PrAuAl₃ (space group I4mm, No. 107)
functional: DFT-HSE06
near-Fermi-level density of states (DOS, window half-width ≈ 0.2 eV): 0.213 states/eV per atom
degree of spin polarisation around E_F: -3.87 %
maximum site-projected spin moment: 2.029 μB